First-principles data

Calculations on the gas-phase ligand exchange RhCl(CO)2 + Si2H6 → RhH(CO)2 + SiH3SiH2Cl with CCSD(T)//ωB97X-D3(BJ) (remark: not checked against measurements) yield a ΔHr(T = 298 K) of 0.8 kJ/mol.